DFT results

Q: What does PET-MAD-S 1.6 (machine-learned potential) give for In3NSb2 in No. 119?
A: The E_form is 0.1 eV/atom.

Task: estimate the r2SCAN+SOC result for Sn7STe6 in No. 166 (remark: doubtful: it includes the strain energy of another functional's geometry).
Answer: E_form -0.3 eV/atom

Task: estimate the MS-PBEl result for Sr3CaS4 in No. 65.
Answer: E_form -2.2 eV/atom

In experiments on B2S3 (phase not stated), the formation enthalpy is -238 kJ/mol (298 K).
Q: What does r2SCAN+D3(BJ) give for B2S3 in No. 36?
A: The E_form is -0.5 eV/atom.

Task: estimate the LDA result for ZrIrPdAl in F-43m.
Answer: E_form -0.9 eV/atom

Q: What does PBEsol+D3(BJ) give for AgSb in No. 38 (remark: doubtful: it includes the strain energy of another functional's geometry)?
A: The E_form is 0.2 eV/atom.

Task: estimate the r2SCAN+rVV10 result for BaPd2Al in No. 59 (remark: doubtful: it includes the strain energy of another functional's geometry).
Answer: E_form -0.7 eV/atom

Task: estimate the r²SCAN result for InGaAlSb2As in No. 9.
Answer: E_form -0.3 eV/atom